Sc2Ru4GaSn (P4/mmm) was studied in DFT (PBEsol), where its density of states within about 0.2 eV of the Fermi level equals 1.109 states/eV per atom.